Computed values

Hf<sub>2</sub>Pt<sub>4</sub>S<sub>16</sub>TiZr (space group #12) / HSE06+D3 (remark: doubtful: the cell and its end members may not have kept one structure) / HfZrPt<sub>2</sub>S<sub>8</sub>–HfTiPt<sub>2</sub>S<sub>8</sub> mixing energy (P2/m endmembers as reference) -0.347 meV per atom